Calculations on rock-salt zirconium mononitride (Fm3̄m) with PBEsol+SOC yield a formation energy of -1.97 eV/atom. Experiment gives it a formation enthalpy of -365.3 kJ/mol (fcc metal lattice, 298 K). With PET-OMAD-S (machine-learned potential), we obtain for full-Heusler SnPd₂Y a formation energy of -0.91 eV/atom. With SCAN, we obtain for zinc-blende lithium iodide a formation energy of -1.50 eV/atom. Experiment gives LiI (Fm-3m) a formation enthalpy of -64.8 kcal/mol, or -1.41 eV/atom (single crystal, 298 K). With AM05, we obtain for AuCu3-type In₃Y (Pm3̄m) (remark: doubtful: it includes the strain energy of another functional's geometry) a formation energy of -0.49 eV/atom. With DFT (LDA), we obtain for AlIn₂P₂As (I4̄m2) a formation energy of -0.33 eV/atom. With DFT-PBEsol, we obtain for stishovite (SiO2) (P42/mnm) a formation energy of -2.73 eV/atom. As measured, it has a formation enthalpy of -3.0207 eV/atom (stishovite, 298 K). With DFT-PBE, we obtain for zircon-type ScAsO4 (I41/amd) a formation energy of -2.19 eV/atom. Calculations on Mo₂NbTa (Fm3̄m) with DFT-PBE yield a formation energy of -0.15 eV/atom.